Q: What does r2SCAN give for tetragonal N36 Sc17 Ti18 (I-4m2)?
A: The incompressibility is 246 GPa.

Task: estimate the r2SCAN result for PbSnSe4 (P4122).
Answer: incompressibility 32 GPa

Q: What does r2SCAN+rVV10 give for triclinic ordered Na2Sn0.5Ge0.5BrCl3 (P1)?
A: The incompressibility is 18 GPa.

Q: What does r2SCAN give for Sc3BiSb2 (Cmcm)?
A: The incompressibility is 68 GPa.

Task: estimate the r2SCAN+rVV10 result for K2Cu2TiS4 (P42/mcm).
Answer: incompressibility 41 GPa

Q: What does r2SCAN+rVV10 give for ThBiSb (Pnma)?
A: The incompressibility is 75 GPa.

Task: estimate the r2SCAN result for Sc2Se3 (Fddd).
Answer: incompressibility 51 GPa

Task: estimate the r2SCAN+rVV10 result for LaInBiAs (P21/m).
Answer: incompressibility 58 GPa